| Formula | Symmetry | Case | Theory | Result | expt. |
|---|---|---|---|---|---|
| Sc4C7 | P21/c | - | r2SCAN meta-GGA | interband ε2 (3 eV) 9.4; interband ε2 (5 eV) 7.2 | - |
| Ti13Si3 | #25 | - | r2SCAN meta-GGA | magnetic moment 0.01 μB per atom | - |
| CdGeAsP | #24 | - | r2SCAN meta-GGA | elastic constant (C11) 99.3 GPa; elastic constant (C12) 49.8 GPa; elastic constant (C13) 52.9 GPa; elastic constant (C22) 104 GPa; elastic constant (C23) 53.3 GPa; elastic constant (C33) 90.5 GPa | - |
| ikunolite (Bi4S3) | - | - | HSE06 hybrid DFT | theoretical band gap with spin-orbit coupling 0.00 eV | - |
| Ca2Au4Al5 | Fmmm | - | r2SCAN meta-GGA | volume 19.9 Å³ per atom | - |
| Ba3GeO | Pnma | - | r²SCAN+rVV10 | field gradient Vzz (Ge) 2.46 ×10²¹ V/m²; field gradient's asymmetry (Ge) 0.97; quadrupole coupling size (Ge) 11.7 MHz; highest NQR line (Ge) 1.79 MHz; field gradient Vzz (O) -0.22 ×10²¹ V/m²; field gradient's asymmetry (O) 0.95 | - |
| AlFe6Hf5 | #71 | - | r2SCAN meta-GGA | formation energy -0.14 eV per atom | - |
| AlFeF5 | #71 | - | r²SCAN+U | hole mass (along b) 20 m_e | - |
| Rb2GeO2S | #2 | - | HSE06 hybrid DFT | theoretical least direct gap 4.20 eV; theoretical band gap with spin-orbit coupling 4.18 eV | - |
| Bi4Ca | #15 | - | r²SCAN+rVV10 | formation energy -0.31 eV per atom | - |
| superhydrous phase B (Mg10Si3O18H4) | #58 | - | r²SCAN shifted to the HSE06 gap | refractive index at 589 nm (along a) 1.66; refractive index at 589 nm (along b) 1.66; refractive index at 589 nm (along c) 1.65 | - |
| Na2Mo2O11Se2 | #15 | - | r2SCAN meta-GGA | theoretical band gap 2.92 eV | - |
| FeBa2S3 | #62 | - | HSE06 hybrid DFT | theoretical least direct gap 2.46 eV | - |
| MgZr5Ir6 | Immm | 193Ir Mössbauer spectrum | r2SCAN meta-GGA | mean isomer shift against Ir metal 1.13 mm/s | - |
| BiAgP2S6 | #2 | - | r²SCAN+rVV10 | distance to the next valence band 0.22 eV | - |
| CrTeBr | #156 | - | r²SCAN+rVV10 | formation energy -0.74 eV per atom | - |
| K7NbS6O24 | #148 | - | r2SCAN meta-GGA | bulk over shear modulus 1.82; longitudinal sound speed 4.30 km/s; transverse sound speed 2.42 km/s; mean sound speed 2.69 km/s; Debye temperature 316 K; minimum lattice thermal conductivity 0.79 W/(m K) | - |
| GeSe2 | Ibam | - | r²SCAN+rVV10 | volume 29.0 Å³ per atom | - |
| K2MgSi3O8 | P1 | - | r2SCAN meta-GGA | energy above hull 0.0 meV/atom; cohesive energy 5.74 eV/atom; density 2.57 g/cm³ | K2MgSi3O8 (second phase formed on cooling): density 2.56 g/cm³ |
| NpTl3Sb2Se6 | #12 | - | r²SCAN+rVV10 | field gradient Vzz (Sb) -2.83 ×10²¹ V/m²; field gradient's asymmetry (Sb) 0.20; quadrupole coupling size (Sb) 37.1 MHz; highest NQR line (Sb) 11.1 MHz | - |
| NiSr7 | #15 | - | r2SCAN meta-GGA | formation energy 0.00 eV per atom | - |
| CaSr2BaCl8 | #47 | - | r²SCAN+rVV10 | energy above hull 32 meV/atom; cohesive energy 4.46 eV/atom; density 3.12 g/cm³ | - |
| Er2LaNa3Te6 | #12 | - | r²SCAN+rVV10 | electrons per atom (filled shells, Te 5p) 4.8; band centre from the valence band top (filled shells, Te 5p) -1.70 eV | - |
| YbRu2Al10 | Cmcm | - | r2SCAN meta-GGA | elastic constant (C11) 225 GPa; elastic constant (C12) 60.5 GPa; elastic constant (C13) 66.3 GPa; elastic constant (C22) 258 GPa; elastic constant (C23) 58.4 GPa; elastic constant (C33) 221 GPa | - |